DFT results

At the r2SCAN meta-GGA level, a (100)-oriented La₃InO₃ surface (space group C2/m, No. 12) (outermost layer O, subsurface O and La) shows a surface energy of 0.8 J/m².